First-principles data

Compound & Symmetry & Case & Functional & Result & expt. \\
\hline
beta-vanadium oxysulfate & - & at a temperature of 300 K & r2SCAN+U & κL,a 4.5 W/(m K); LTC along the b-axis 5.7 W/(m K); κph ∥ c 2.8 W/(m K) & - \\
TiSnO4 & I41md & at a temperature of 300 K & r²SCAN & κL,a 3.8 W/(m K); LTC along the b-axis 3.8 W/(m K); κph ∥ c 3.3 W/(m K) & - \\
AgSn4(PO4)6 & P-1 & at a temperature of 300 K & r²SCAN & κL,a 1.6 W/(m K); LTC along the b-axis 1.7 W/(m K); κph ∥ c 1.9 W/(m K) & - \\
Mg3Si4O10(OH)2 & P-1 & at a temperature of 300 K & r2SCAN+rVV10 & lattice contribution to the thermal conductivity 17 W/(m K); kL (no isotope scattering) 17 W/(m K); phononic thermal diffusivity 7.0 mm²/s; heat-capacity-weighted anharmonic linewidth (% of frequency) 0.90 & thermal conductivity = 6.1 W/(m K) (talc, polycrystal, 298 K) \\
palladium(II) disulfate & P21/c & at a temperature of 300 K & r²SCAN & lattice contribution to the thermal conductivity 2.4 W/(m K); kL (no isotope scattering) 2.4 W/(m K); polycrystalline lattice thermal conductivity (100 nm grain size) 1.8 W/(m K); phononic thermal diffusivity 1.2 mm²/s; heat-capacity-weighted anharmonic linewidth (% of frequency) 2.4 & - \\
moganite-type aluminum orthophosphate & P2/c & at a temperature of 600 K & r²SCAN & κL,a 3.7 W/(m K); LTC along the b-axis 1.8 W/(m K); κph ∥ c 3.1 W/(m K) & - \\
iron(II) dithionate & P-1 & at a temperature of 300 K & r2SCAN+U & lattice contribution to the thermal conductivity 2.6 W/(m K); kL (no isotope scattering) 2.6 W/(m K); polycrystalline lattice thermal conductivity (100 nm grain size) 2.0 W/(m K); phononic thermal diffusivity 1.3 mm²/s; heat-capacity-weighted anharmonic linewidth (% of frequency) 2.8 & - \\
Cr2(CN2)3 & R-3c & at 600 K & r²SCAN & κL,a 11 W/(m K); LTC along the b-axis 11 W/(m K); κph ∥ c 13 W/(m K) & - \\